First-principles data

| compound | symmetry | case | functional | DC dielectric constant specified in the AMSET settings | effective polar optical phonon energy ħω_po [meV] |
|---|---|---|---|---|---|
| trigonal ZrS2 | P-3m1 | temperature: 300, carriers: electrons, doping: 19 | phonons at Γ and the response to a field (r2SCAN+rVV10) | 30.1 | 43 |
| monoclinic PSe | P2_1/c | temperature: 300, carriers: electrons, doping: 19 | phonons at Γ and the response to a field (r2SCAN+rVV10) | 6.9 | 28 |
| alpha-SnS | Pnma | temperature: 300, carriers: holes, doping: 19 | phonons at Γ and the response to a field (r2SCAN+rVV10) | 27.6 | 32 |